- Cu3VZr2 (R-3m): PBEsol aggregate compressional wave velocity V_P 5.183 km s⁻¹, S-wave velocity of the polycrystalline material 2.628 km s⁻¹, elastic Debye temperature θ_D 355.7 K